Calculated properties

## rhombohedral Pt$_{2}$Au$_{3}$ (No. 166)
r2SCAN results
nearest-neighbour Pt–Pt distance: 2.79 Å
nearest-neighbour Au–Au distance: 2.84 Å

## CuZn2GaSe4 (R3m)
r2SCAN results
minimum copper–selenium bond distance d$_{min}$: 2.35 Å
minimum zinc–selenium bond distance d$_{min}$: 2.38 Å
minimum gallium–selenium bond distance d$_{min}$: 2.45 Å

## tetragonal TlAgPdF$_{6}$ (No. 102)
r2SCAN results
minimum palladium–fluorine bond distance d$_{min}$: 1.93 Å
minimum silver–fluorine bond distance d$_{min}$: 2.42 Å
minimum thallium–fluorine bond distance d$_{min}$: 2.56 Å

## type-I clathrate Ba$_{4}$Si$_{23}$
r2SCAN results
nearest-neighbour Si–Si distance: 2.32 Å
minimum barium–silicon bond distance d$_{min}$: 3.32 Å

## monoclinic K$_{5}$EuTaP$_{4}$ (No. 9)
r²SCAN+rVV10 results
minimum tantalum–phosphorus bond distance d$_{min}$: 2.39 Å
minimum europium–phosphorus bond distance d$_{min}$: 3.02 Å
minimum potassium–phosphorus bond distance d$_{min}$: 3.16 Å

## monoclinic KSrBP$_{2}$O$_{8}$ (No. 9)
r2SCAN results
minimum boron–oxygen bond distance d$_{min}$: 1.44 Å
minimum phosphorus–oxygen bond distance d$_{min}$: 1.50 Å
minimum strontium–oxygen bond distance d$_{min}$: 2.44 Å
minimum potassium–oxygen bond distance d$_{min}$: 2.76 Å

## cubic GaPaF$_{6}$ (No. 225)
r2SCAN results
minimum protactinium–fluorine bond distance d$_{min}$: 2.10 Å
minimum gallium–fluorine bond distance d$_{min}$: 2.58 Å

## Cs3EuP2S8 (P2_1, No. 4)
r²SCAN+rVV10 results
minimum phosphorus–sulfur bond distance d$_{min}$: 2.01 Å
minimum europium–sulfur bond distance d$_{min}$: 2.91 Å
minimum cesium–sulfur bond distance d$_{min}$: 3.44 Å

## orthorhombic Hf$_{5}$Ru$_{6}$Al (No. 71)
r2SCAN results
minimum hafnium–ruthenium bond distance d$_{min}$: 2.69 Å
minimum ruthenium–aluminum bond distance d$_{min}$: 2.76 Å

## C17H18OS2 (Iba2)
r²SCAN+rVV10 results
minimum carbon–hydrogen bond distance d$_{min}$: 1.08 Å
minimum carbon–oxygen bond distance d$_{min}$: 1.22 Å
nearest-neighbour C–C distance: 1.39 Å
minimum carbon–sulfur bond distance d$_{min}$: 1.78 Å

## ScFeSi2 (Cmce)
r2SCAN results
minimum iron–silicon bond distance d$_{min}$: 2.30 Å
nearest-neighbour Si–Si distance: 2.35 Å
minimum scandium–silicon bond distance d$_{min}$: 2.72 Å

## monoclinic RbSrNbSe$_{4}$ (No. 11)
r²SCAN+rVV10 results
minimum niobium–selenium bond distance d$_{min}$: 2.39 Å
minimum strontium–selenium bond distance d$_{min}$: 3.16 Å
minimum rubidium–selenium bond distance d$_{min}$: 3.44 Å

## tetragonal MgCo$_{2}$Ga$_{2}$ (No. 83)
r2SCAN results
minimum cobalt–gallium bond distance d$_{min}$: 2.42 Å
minimum magnesium–gallium bond distance d$_{min}$: 2.66 Å

## rhombohedral CaGeF$_{6}$ (No. 148)
r2SCAN results
minimum germanium–fluorine bond distance d$_{min}$: 1.80 Å
minimum calcium–fluorine bond distance d$_{min}$: 2.26 Å

## monoclinic KCr$_{5}$Te$_{8}$ (No. 12)
r²SCAN+rVV10 results
minimum chromium–tellurium bond distance d$_{min}$: 2.70 Å
minimum potassium–tellurium bond distance d$_{min}$: 3.70 Å

## tetragonal Nb$_{2}$AlSb$_{3}$ (No. 115)
r2SCAN results
minimum aluminum–antimony bond distance d$_{min}$: 2.71 Å
minimum niobium–aluminum bond distance d$_{min}$: 2.87 Å
minimum niobium–antimony bond distance d$_{min}$: 2.87 Å

## trigonal MoMn$_{8}$Ru$_{3}$ (No. 156)
r2SCAN results
nearest-neighbour Mn–Mn distance: 2.29 Å
minimum manganese–ruthenium bond distance d$_{min}$: 2.76 Å
minimum molybdenum–ruthenium bond distance d$_{min}$: 2.78 Å

## cubic PdAuZnGa (No. 216)
r2SCAN results
minimum gold–zinc bond distance d$_{min}$: 2.69 Å
minimum palladium–gallium bond distance d$_{min}$: 2.69 Å

## triclinic C$_{27}$H$_{26}$O$_{5}$S (No. 1)
r²SCAN+rVV10 results
minimum carbon–hydrogen bond distance d$_{min}$: 1.08 Å
nearest-neighbour C–C distance: 1.39 Å
minimum carbon–oxygen bond distance d$_{min}$: 1.41 Å
minimum carbon–sulfur bond distance d$_{min}$: 1.77 Å

## NpB6 (Pm-3m)
r2SCAN results
nearest-neighbour B–B distance: 1.63 Å
minimum neptunium–boron bond distance d$_{min}$: 3.01 Å

## orthorhombic Sr$_{2}$YCu$_{2}$MnO$_{7}$ (No. 46)
r²SCAN+U results
minimum manganese–oxygen bond distance d$_{min}$: 1.86 Å
minimum copper–oxygen bond distance d$_{min}$: 1.91 Å
minimum yttrium–oxygen bond distance d$_{min}$: 2.38 Å
minimum strontium–oxygen bond distance d$_{min}$: 2.46 Å

## rhombohedral CaLa$_{2}$Ir (No. 160)
r2SCAN results
minimum lanthanum–iridium bond distance d$_{min}$: 2.86 Å
minimum calcium–lanthanum bond distance d$_{min}$: 4.18 Å

## monoclinic NaTl$_{3}$Cu$_{4}$Te$_{2}$O$_{12}$ (No. 12)
r2SCAN results
minimum tellurium–oxygen bond distance d$_{min}$: 1.88 Å
minimum copper–oxygen bond distance d$_{min}$: 1.95 Å
minimum sodium–oxygen bond distance d$_{min}$: 2.37 Å
minimum thallium–oxygen bond distance d$_{min}$: 2.60 Å

## rhombohedral LiNpBr$_{6}$ (No. 148)
r²SCAN+U results
minimum neptunium–bromine bond distance d$_{min}$: 2.70 Å
minimum lithium–bromine bond distance d$_{min}$: 2.78 Å

## rhombohedral Y$_{3}$C$_{2}$ (No. 166)
r²SCAN+rVV10 results
minimum yttrium–carbon bond distance d$_{min}$: 2.38 Å

## tetragonal YCu$_{4}$Au$_{8}$ (No. 139)
r2SCAN results
nearest-neighbour Cu–Cu distance: 2.62 Å
minimum copper–gold bond distance d$_{min}$: 2.64 Å
minimum yttrium–gold bond distance d$_{min}$: 3.05 Å

## tetragonal HfZrPd$_{2}$Cu$_{2}$Al$_{2}$ (No. 115)
r2SCAN results
minimum copper–aluminum bond distance d$_{min}$: 2.71 Å
minimum hafnium–copper bond distance d$_{min}$: 2.71 Å
minimum hafnium–palladium bond distance d$_{min}$: 2.71 Å
minimum palladium–aluminum bond distance d$_{min}$: 2.71 Å
minimum zirconium–palladium bond distance d$_{min}$: 2.75 Å

## orthorhombic PaFe$_{2}$B$_{6}$ (No. 71)
r2SCAN results
nearest-neighbour B–B distance: 1.72 Å
minimum iron–boron bond distance d$_{min}$: 2.06 Å
minimum protactinium–boron bond distance d$_{min}$: 2.72 Å

## tetragonal Y$_{4}$Rh$_{3}$Ga$_{16}$ (No. 123)
r2SCAN results
minimum rhodium–gallium bond distance d$_{min}$: 2.48 Å
nearest-neighbour Ga–Ga distance: 2.58 Å
minimum yttrium–gallium bond distance d$_{min}$: 3.00 Å

## monoclinic Zr$_{2}$TiNi$_{2}$Pd$_{2}$As$_{4}$ (No. 6)
r2SCAN results
minimum nickel–arsenic bond distance d$_{min}$: 2.36 Å
minimum palladium–arsenic bond distance d$_{min}$: 2.50 Å
minimum titanium–arsenic bond distance d$_{min}$: 2.55 Å
minimum zirconium–arsenic bond distance d$_{min}$: 2.73 Å

## monoclinic InRuI$_{6}$ (No. 5)
r²SCAN+rVV10 results
minimum ruthenium–iodine bond distance d$_{min}$: 2.69 Å
minimum indium–iodine bond distance d$_{min}$: 2.91 Å

## triclinic RbCe$_{2}$Br$_{8}$ (No. 2)
r²SCAN+U results
minimum cerium–bromine bond distance d$_{min}$: 2.74 Å
minimum rubidium–bromine bond distance d$_{min}$: 3.51 Å